compound  symmetry  functional  theoretical band gap [eV]
monoclinic PdAg₂  C2/m  DFT-PBEsol  0.00